{"compound": "Si(100)-(2×1), with one H on each dimer atom, carrying the product of RuO4 → RuO3* + O* (with further changes of bonds, opening one of the surface's Si-Si bonds, with one of its O inserted into a bond of the surface)", "system": "H2 adsorbed, lateral cell area: 1.18 nm²", "method": "transition-state theory on optB88-vdW//r²SCAN+rVV10", "remark": "not checked against measurements; the precursor's own reaction is doubtful; the reference surface relaxed to a lower form", "common logarithm of k_des in s⁻¹ for the molecularly adsorbed species leaving intact at 150 °C": 12.5, "common logarithm of k_des in s⁻¹ for the molecularly adsorbed species leaving intact at 250 °C": 12.6, "common logarithm of k_des in s⁻¹ for the molecularly adsorbed species leaving intact at 350 °C": 12.5, "common logarithm of k_des in s⁻¹ for the molecularly adsorbed species leaving intact at 450 °C": 12.5}
{"compound": "amorphous HfO2 slab with a surface OH density of 6.7 nm⁻² after a single ligand exchange between (NtBu)2(NMe2)2Mo and O-H* giving O-Mo(NtBu)2(NMe2)* and Me2NH", "system": "H2 adsorbed, lateral cell area: 2.39 nm²", "method": "transition-state theory on ωB97M-V//r²SCAN+rVV10", "remark": "not checked against measurements; one patch of a glass that a learned potential made; the reference surface relaxed to a lower form", "common logarithm of k_des in s⁻¹ for the molecularly adsorbed species leaving intact at 150 °C": 12.7, "common logarithm of k_des in s⁻¹ for the molecularly adsorbed species leaving intact at 250 °C": 12.7, "common logarithm of k_des in s⁻¹ for the molecularly adsorbed species leaving intact at 350 °C": 12.7, "common logarithm of k_des in s⁻¹ for the molecularly adsorbed species leaving intact at 450 °C": 12.7}